First-principles data

- SrC₄O₄·3H₂O (P1̄): r2SCAN+rVV10 shifted to the HSE06 gap photon energy at which the direct absorption coefficient reaches 1 μm⁻¹ 4.07 eV, calculated E_onset − E_g 0.20 eV, photon energy at which the direct absorption coefficient reaches 10 μm⁻¹ 4.69 eV, 589 nm absorption coefficient due to k-conserving transitions 0.00 per μm, ideal solar cell efficiency for a 0.5 μm thick absorber with direct absorption only 0.0 %
- MnBiRbF₆ (P312): r2SCAN+U shifted to the HSE06 gap photon energy at which the direct absorption coefficient reaches 1 μm⁻¹ 4.80 eV, calculated E_onset − E_g 0.08 eV, photon energy at which the direct absorption coefficient reaches 10 μm⁻¹ 6.32 eV, 589 nm absorption coefficient due to k-conserving transitions 0.00 per μm, ideal solar cell efficiency for a 0.5 μm thick absorber with direct absorption only 0.0 %
- Cu3In3Ta2S8 (C2): r2SCAN shifted to the HSE06 gap photon energy at which the direct absorption coefficient reaches 1 μm⁻¹ 2.86 eV, calculated E_onset − E_g 0.18 eV, photon energy at which the direct absorption coefficient reaches 10 μm⁻¹ 3.07 eV, 589 nm absorption coefficient due to k-conserving transitions 0.00 per μm, ideal solar cell efficiency for a 0.5 μm thick absorber with direct absorption only 6.0 %
- CuSiF6·4H2O (P21/c): r2SCAN+rVV10 shifted to the HSE06 gap photon energy at which the direct absorption coefficient reaches 1 μm⁻¹ 5.33 eV, calculated E_onset − E_g 0.16 eV, photon energy at which the direct absorption coefficient reaches 10 μm⁻¹ 7.48 eV, 589 nm absorption coefficient due to k-conserving transitions 0.00 per μm, ideal solar cell efficiency for a 0.5 μm thick absorber with direct absorption only 0.0 %
- GdB₃F₁₂ (P6₃/m): r2SCAN shifted to the HSE06 gap photon energy at which the direct absorption coefficient reaches 1 μm⁻¹ 9.00 eV, calculated E_onset − E_g 0.06 eV, photon energy at which the direct absorption coefficient reaches 10 μm⁻¹ 12.12 eV, 589 nm absorption coefficient due to k-conserving transitions 0.00 per μm, ideal solar cell efficiency for a 0.5 μm thick absorber with direct absorption only 0.0 %
- C₆H₁₇Cl₃GeO₂P₂ (P1̄): r2SCAN+rVV10 shifted to the HSE06 gap photon energy at which the direct absorption coefficient reaches 1 μm⁻¹ 4.67 eV, calculated E_onset − E_g 0.03 eV, photon energy at which the direct absorption coefficient reaches 10 μm⁻¹ 4.67 eV, 589 nm absorption coefficient due to k-conserving transitions 0.00 per μm, ideal solar cell efficiency for a 0.5 μm thick absorber with direct absorption only 0.0 %
- V₂CaRb₃F₉ (P3̄m1): r2SCAN+U shifted to the HSE06 gap photon energy at which the direct absorption coefficient reaches 1 μm⁻¹ 5.61 eV, calculated E_onset − E_g 1.83 eV, photon energy at which the direct absorption coefficient reaches 10 μm⁻¹ 5.70 eV, 589 nm absorption coefficient due to k-conserving transitions 0.00 per μm, ideal solar cell efficiency for a 0.5 μm thick absorber with direct absorption only 0.0 %
- NaClF₆ (C2/m): r2SCAN+rVV10 shifted to the HSE06 gap photon energy at which the direct absorption coefficient reaches 1 μm⁻¹ 4.14 eV, calculated E_onset − E_g 0.03 eV, photon energy at which the direct absorption coefficient reaches 10 μm⁻¹ 4.18 eV, 589 nm absorption coefficient due to k-conserving transitions 0.00 per μm, ideal solar cell efficiency for a 0.5 μm thick absorber with direct absorption only 0.0 %
- Rb2InPuCl6 (P21/c): r2SCAN+rVV10 shifted to the HSE06 gap photon energy at which the direct absorption coefficient reaches 1 μm⁻¹ 3.38 eV, calculated E_onset − E_g 0.34 eV, photon energy at which the direct absorption coefficient reaches 10 μm⁻¹ 4.42 eV, 589 nm absorption coefficient due to k-conserving transitions 0.00 per μm, ideal solar cell efficiency for a 0.5 μm thick absorber with direct absorption only 1.0 %
- MgCa₂F₆ (P4₂/mnm): r2SCAN shifted to the HSE06 gap photon energy at which the direct absorption coefficient reaches 1 μm⁻¹ 9.26 eV, calculated E_onset − E_g 0.22 eV, photon energy at which the direct absorption coefficient reaches 10 μm⁻¹ 9.91 eV, 589 nm absorption coefficient due to k-conserving transitions 0.00 per μm, ideal solar cell efficiency for a 0.5 μm thick absorber with direct absorption only 0.0 %
- W₃SnCs₂O₁₂ (C2): r2SCAN shifted to the HSE06 gap photon energy at which the direct absorption coefficient reaches 1 μm⁻¹ 4.60 eV, calculated E_onset − E_g 0.19 eV, photon energy at which the direct absorption coefficient reaches 10 μm⁻¹ 5.10 eV, 589 nm absorption coefficient due to k-conserving transitions 0.00 per μm, ideal solar cell efficiency for a 0.5 μm thick absorber with direct absorption only 0.0 %
- OsCs₂O₅ (Fmm2): r2SCAN+rVV10 shifted to the HSE06 gap photon energy at which the direct absorption coefficient reaches 1 μm⁻¹ 3.25 eV, calculated E_onset − E_g 0.17 eV, photon energy at which the direct absorption coefficient reaches 10 μm⁻¹ 3.33 eV, 589 nm absorption coefficient due to k-conserving transitions 0.00 per μm, ideal solar cell efficiency for a 0.5 μm thick absorber with direct absorption only 2.2 %